DFT results

Fe3NbTe4 in P-43m / PET-OMat-S (machine-learned potential) / shear modulus (Hill average): 8.89 GPa / Young's modulus (Hill average): 23.70 GPa / elastic constant C11: 34.20 GPa / elastic constant C12: 18.46 GPa / elastic constant C44: 9.64 GPa / Poisson's ratio (Hill average): 0.333
Al5Ni3PtIr in P4mm / SevenNet-l3i5 (machine-learned potential) / shear modulus (Hill average): 35.67 GPa / Young's modulus (Hill average): 99.98 GPa / elastic constant C11: 194.7 GPa / elastic constant C12: 149.7 GPa / elastic constant C13: 160.2 GPa / elastic constant C33: 192.7 GPa
BaLaPt in P4/nmm / PBEsol / shear modulus (Hill average): 8.73 GPa / Young's modulus (Hill average): 24.42 GPa / elastic constant C11: 60.22 GPa / elastic constant C12: 25.29 GPa / elastic constant C13: 32.63 GPa / elastic constant C33: 58.40 GPa
MoCaS4 in I4_1/a / PET-MAD-S 1.6 (machine-learned potential) / shear modulus (Hill average): 16.12 GPa / Young's modulus (Hill average): 42.88 GPa / elastic constant C11: 69.99 GPa / elastic constant C12: 32.77 GPa / elastic constant C13: 30.73 GPa / elastic constant C33: 53.75 GPa